MgCa₂Te₂S (Immm) by DFT-HSE06 (remark: doubtful: the cell and its end members may not have kept one structure) -> Ca₂MgS₃–Ca₂MgTe₃ mixing energy (Immm endmembers as reference) 41.73 meV atom⁻¹